DFT results

Ni₄Au₃ (I4/mmm), (1 0 0) surface plane, film thickness 5.5 Å by PBEsol => mean nearest-neighbor separation 2.458 Å, distance between the top and bottom atomic planes of the slab 4.794 Å, minimum nearest-neighbour distance 2.333 Å